DFT results

Formula; Case; Theory; Remark; ΔEa vs Ni self-diffusion, vacancy hop (barrier difference − binding) [eV]
zinc in place of an nickel atom in amorphous Ni50Zr50; averaged over sites; r2SCAN; "this method missed its lab check; a learned potential made the glass; only 1 site gave a value; sites were chosen for an easy hop of the host's atom"; -0.05